Calculated properties

[DFT (r2SCAN)] tetragonal-phase HfO2 (P42/nmc) with substitutional nitrogen on 3.12% of the anion sublattice and 1.56% of oxygen sites left empty as compensating vacancies, sharing the in-plane lattice of the polar phase's (111) film at -2% biaxial strain, in the orientation where its own energy is lowest, Hf32O61N2 computational cell (remark: not checked against measurements; the tetragonal cell is distorted, and is tetragonal only on average): mean optical permittivity = 4.75
[rev-vdW-DF2] solid Zn2(C6H12NS2)4 (C6H12NS2 has SMILES CCN(C(=S)[S-])C(C)C), molecular crystal, sp. gr. P21/c, Z(primitive) = 2: mean Zn-S bond length = 2.460 Å, shortest intermolecular S-H contact = 2.72 Å, shortest intermolecular C-H contact = 2.80 Å, shortest intermolecular S-C contact = 3.62 Å, shortest intermolecular Zn-C contact = 3.96 Å
[DFT (r2SCAN)] hydrogen interstitial (H_i) in amorphous Ga-Zn oxide with Ga:Zn = 2:1, averaged over samples, Fermi level at E_C, chemical potential from ½H2 (remark: a learned potential made the glass; the activation energy is too high, to judge by measurements): lowest formation energy plus long-range migration barrier (charge +1) = 0.70 eV
[r2SCAN with HSE06 band edges] bixbyite scandium sesquioxide, P_Sc, Wyckoff 8a site, 6-fold coordinated by O, mean neighbour distance 2.12 Å (remark: the host's gap may be too narrow): transition level above valence band (+2/0) = 3.52 eV, transition level below conduction band (+2/0) = 2.17 eV
[rev-vdW-DF2 with spin-orbit coupling] 5L WS2 (AbA BaB AcA BaB AbA), stacking written from the bottom layer up, anion sites capitalized (remark: not checked against measurements): conduction band minimum relative to the vacuum above (at 0.53 of the way from Γ to K) = -4.364 eV, share of the conduction band minimum on layer 1 from the bottom = 6 %, share of the conduction band minimum on layer 2 from the bottom = 30 %, share of the conduction band minimum on layer 3 from the bottom = 27 %, share of the conduction band minimum on layer 4 from the bottom = 30 %, share of the conduction band minimum on layer 5 from the bottom = 6 %
[RPBE on rescaled r2SCAN geometries] molybdenum in Im-3m, isolated [110] wire in vacuum, 0.6 nm in diameter,, 8 atoms/cell (remark: this method missed its lab check on elements' work functions): work function = 3.79 eV
[rev-vdW-DF2] reaction Al(Cp)* → Al* + (Cp)* on Al/Ni-terminated NiAl(110): Al-C distance in the transition state (breaking bond) = 3.32 Å, magnitude of the transition state's imaginary frequency (rigid slab) = 80 cm-1, net Bader charge on the adsorbate in the transition state = 0.17 e, zero-point correction to the forward barrier = -0.09 eV
[hybrid DFT (HSE06)] monoclinic hafnium(IV) oxide, Mo_i, μ_tot(q = +2) = 2 μB, μ_tot(q = +1) = 1 μB, q = +1 in a metastable atomic configuration (remark: such values missed their lab check): emission width at 0 K (electron capture at charge +2) = 0.48 eV
[harmonic transition-state theory on rev-vdW-DF2] loss of one H atom from adsorbed CH2CNHC to the Ru(0001) surface, leaving CH2CNC* and H* (remark: this method missed its lab check on barriers): log10 of the forward rate constant in s⁻¹ (200 °C) = 2.0, log10 of the forward rate constant in s⁻¹ (300 °C) = 4.0, log10 of the forward rate constant in s⁻¹ (400 °C) = 5.4, log10 of the backward rate constant in s⁻¹ (300 °C, per site at unit coverages) = 2.8
[ωB97X-D3(BJ)] MoO2Cl2 + AlH3 → MoH(O)2Cl + AlH2Cl (gas-phase ligand exchange): Mo-H distance (new bond in the first product) = 1.70 Å, Mo-H Mayer bond order (new bond in the first product) = 0.93, Hirshfeld charge on the Mo in the first product = 0.86 e, Al-Cl distance (new bond in the second product) = 2.10 Å, Al-Cl Mayer bond order (new bond in the second product) = 1.18, Hirshfeld charge on the Al in the second product = 0.52 e
[PBEsol ΔSCF on r2SCAN+rVV10 geometries] low-cristobalite SiO2 (101) facet carrying trimethylsilyloxy groups at 2.4/nm² and OH at 2.4/nm², F atom (bonded to B; one of 3 alike) of intact adsorbed BF3, surface concentration Γ = 0.61 nm⁻² (remark: its lab check passed, but had no case like this; one of several forms of this termination): core-level F 1s binding energy (from the vacuum level of the adsorbate-free surface, calibrated to one measured line) = 691.53 eV
[DFT (r2SCAN)] amorphous Ga-Zn mixed oxide with a molar Ga-to-Zn ratio of 5:1, Zn atom (bonded to 4 O; 3.56 Å from the defect) at an O vacancy (charge 0; the missing O was bonded to 3 Ga; nearest metals Ga at 1.5 Å, Ga at 1.9 Å, Ga at 2.5 Å, Ga at 3.1 Å and Ga at 3.5 Å) (remark: such values missed their lab check; a learned potential made the glass; the sign means little, as η is near 1): quadrupole coupling C_Q of ⁶⁷Zn = -24.1 MHz, field-gradient asymmetry η = 0.95
[DD-RSH-CAM] Al7BN8 in Cm, Zr_Al, ordered-alloy cell, site 4b, N coordination number 4, mean interatomic distance to these N atoms 1.90 Å (remark: less sure for a partly filled d or f shell; the carriers may be the host's own; a charge may not be stable; this method missed its lab check): transition level above valence band (-1/-3) = 5.61 eV, transition level below conduction band (-1/-3) = 0.31 eV
[r2SCAN+rVV10] a stack of MoS2, MoS2 and WS2 (bottom to top) in AbA BaB AcA stacking, sites lettered from the bottom, anions in capitals, strained to a common lattice (remark: not checked against measurements): lattice constant = 3.172 Å, biaxial strain of the MoS2 layer = 0.02 %, biaxial strain of the WS2 layer = -0.04 %, interlayer binding energy (per interface) = 22.05 meV/Å², electrostatic potential step (vacuum above minus below) = -22.5 mV, out-of-plane 2D polarization (positive upward) = -0.199 pC/m
[PBE0-D3(BJ)//ωB97X-D3(BJ)] the gas-phase ion-pair formation e⁻ + CaBr2 → CaBr⁺ + Br⁻ + e⁻ (remark: not checked against measurements): thermochemical threshold energy at 0 K = 7.02 eV
[DFT (r2SCAN)] N3≡Si• dangling bond near the Si3N4/GaN(1-100) interface, 5.0 Å into the amorphous Si3N4 from interface 2, total charge 0, reaction: Si• + H2 → Si-H + H (remark: one path at one site in one model; the released atom ends up bonded, not free; an end point may not be fully relaxed; the bonds that change differ from those named; more than one step, with one saddle converged; not checked against measurements): forward barrier = 0.41 eV
[hybrid DFT (HSE06)] zinc-blende GeSi, Ag_i: distance from the Ag atom to its nearest neighbour, Si (charge +1) = 2.50 Å
[DFT (r2SCAN)] AlB2 in P6/mmm (remark: not checked against measurements): Fermi surface area summed over both spins = 33.4 Å⁻², mean Fermi velocity = 15.8 ×10⁵ m/s, density of states at the Fermi level = 0.117 states/(eV atom)
[optB88-vdW//rev-vdW-DF2] the reaction Ir(cyclo[C(CHCH3)CHCHCHCH])(cod)* → Ir(cod)* + cyclo[C(CHCH3)CHCHCHCH]* on Si-terminated IrSi(011) (axes b < a < c), cod: 1,5-cyclooctadiene (remark: this method puts whole depositions too far uphill): reaction energy (each species adsorbed separately) = -1.12 eV
[B2GP-PLYP-D3(BJ)//ωB97X-D3(BJ)] gaseous TiF2Cl2, name: dichlorodifluorotitanium: vertical ionization energy = 12.19 eV
[hybrid DFT (HSE06)] GaAl7N8 (gallium aluminum nitride) in Cm, Mo_i, atomically ordered alloy (remark: a lower state may be missing; a charge may not be stable; a further charge may be stable; this method missed its lab check): lowest stable charge = -2 e
[r2SCAN with semicore states] amorphous InGaZnO4, Zn atom (bonded to 4 O at 1.88 to 2.20 Å), defect-free, quenched sample 5 (remark: such values missed their lab check; a learned potential made the glass): quadrupole coupling C_Q of ⁶⁷Zn = 34.8 MHz
[optB88-vdW//rev-vdW-DF2] H2O(ads) → OH(ads) + H(ads) on Al3Sc(111) with mixed Al/Sc termination (remark: not checked against measurements): reaction energy (each species adsorbed separately) = -1.26 eV
[HISS + one-dimensional multiphonon theory with HSE06 coupling] diamond cubic elemental silicon in Fd-3m, S_Si-Ni_i, μ_tot(q = +1) = 1 μB, μ_tot(q = 0) = 0 μB, q = +1 in a metastable atomic configuration (remark: it has rearranged away from the named sites; from an extrapolated curve; other routes probably dominate; such values missed their lab check badly, and real capture can be far faster): direct multiphonon capture cross-section at 300 K (electron capture at charge +1) = 4.2e-16 cm²